Crystal & Case & Functional & Remark & Result \\
\hline
isolated Nb atom on defective free-standing ML 1T-TiS2 (one V_S, upper S sublayer) & - & rev-vdW-DF2 on r2SCAN+rVV10 geometries & not checked against measurements; a trap on the path costs more to leave; assumes that the spin changes freely & out-of-plane diffusion barrier across the sheet from the top side, from the landing site 0.55 eV; Ea for penetration of the sheet from below, from the landing site 1.26 eV \\
amorphous In-Ga-Zn oxide (In:Ga:Zn = 2:3:1) & Ga atom (neighbours O at 1.84, 1.90 and 1.91 Å; H at 1.53 Å; nearest metal Ga at 2.87 Å; 1.53 Å from the defect) at an O vacancy with one H 3.9 Å away (charge -1; as H on metal; the missing O was bonded to 1 In, 2 Ga and 1 Zn; the metals nearest to the vacant site are Zn at 1.5 Å, Ga at 1.8 Å, Ga at 2.1 Å, Zn at 2.6 Å and In at 3.6 Å) & HSE06 on r2SCAN geometries & such values missed their lab check; a learned potential made the glass; metals trap two of the electrons, and in HSE06 such forms are almost never as stable as charge +1 & nuclear quadrupole coupling constant C_Q of ⁷¹Ga -38.8 MHz; asymmetry parameter η of the electric field gradient tensor 0.79 \\
bulk InSb (F-43m) in which 3.12% of the indium sites are occupied by magnesium (impurity density 4.5×10²⁰ cm⁻³) & periodic impurity array (q = 0), undoped r2SCAN+rVV10 latt. params., w/o SOC & LAK on r2SCAN geometries & not checked against measurements & folding-corrected band slope dE/dk at the Fermi surface relative to the undoped band's 0.97; unfolded spectral weight at the Fermi level 99 %; Mg character of the band at the Fermi surface 0.3 %; contribution of the replaced host atom to the band at the Fermi surface before doping 0.7 % \\
SiO2-covered 4H-SiC(1-100) & O atom (bonded to 1 H at 1.00 Å, 1 C at 1.52 Å and 1 Si at 1.84 Å; bonded to the added H; 1.1 Å into the amorphous SiO2 from the interface) at interstitial H (charge +1; 1.3 Å into the amorphous SiO2 from the interface) in a stack & PBEsol ΔSCF on HSE06 geometries & atoms' shifts narrowly missed their lab check; one small model of the interface & O 1s CLS vs. mean BE inside defect-free a-SiO2 2.52 eV; initial-state contribution to the O 1s core-level shift relative to the mean line position inside defect-free amorphous SiO2 3.39 eV; total minus initial-state O 1s BE shift, both measured from the mean line inside the amorphous SiO2 with the defect absent -0.87 eV \\
a single Ta adatom on Nb(110) & - & r2SCAN+rVV10 & - & adatom–Nb bond length (shortest) at the lowest-barrier diffusion transition state 2.48 angstrom; height above the topmost atom of the clean surface at the saddle point of the lowest-barrier hop 1.85 angstrom; Bader charge at the saddle point of the lowest-barrier hop -0.18 e; absolute value of the Hirshfeld-projected spin moment on the adatom, easiest-hop TS 0.88 Bohr magnetons \\
•Ga≡As3 defect near the Al2O3/In0.5Ga0.5As(110) interface & 0.8 Å into the In0.5Ga0.5As from interface 2, the lower (110) face of In0.5Ga0.5As against Al2O3, total charge +1, reaction: Ga-H + H in a bond of the channel → bare Ga + H2 & r2SCAN + transition-state theory with a kT/h prefactor & one path at one site in one model; the bonds that change differ from those named; not checked against measurements & log10 of the forward rate constant (s⁻¹) from the ZPE-corrected barrier at 125 °C 3.5; log10 of the forward rate constant (s⁻¹) from the ZPE-corrected barrier at 400 °C 7.6; decadic logarithm of the ZPVE-corrected rate constant of the reverse reaction in s⁻¹ at 125 °C -0.2; decadic logarithm of the ZPVE-corrected rate constant of the reverse reaction in s⁻¹ at 400 °C 5.4 \\
cuprite cuprous oxide & H_i, total spin moment of 1 μB in the 0 charge state and 0 μB in the -1 charge state, with a metastable structure in the -1 charge state & r²SCAN & one charge would lose its carrier to a band; such values missed their lab check & relaxation energy in charge state 0, from the equilibrium geometry of charge state -1 0.07 eV; Huang–Rhys factor in charge state 0, starting from the geometry of charge state -1 3.5; ħΩ (charge 0, 0/-1 configuration coordinate) 13 meV; relaxation energy in charge state -1, from the equilibrium geometry of charge state 0 0.07 eV; Huang–Rhys factor in charge state -1, starting from the geometry of charge state 0 3.3; ħΩ (charge -1, 0/-1 configuration coordinate) 12 meV \\
aqueous-phase hydrolysis of the Cd-S linkage by water in the Cd(OH)(H2O)2-SH cluster representing CdS & hydrolysis pathway, in pure water, 3 extra water molecules treated explicitly & ωB97M-V/SMD//B3LYP-D4 & this method missed its lab check; the metal has fewer neighbors than in many solids, so may react far more easily than its film; the metal may hold too few waters; ωB97M-V's barriers on metals are below measured ones & Gibbs energy of activation at 25 °C taken as the largest increase from the reactants or any preceding minimum 63.4 kJ/mol; log10 of the reaction rate per bond in 1/s from the Eyring equation for pure water at 25 °C 1.7 \\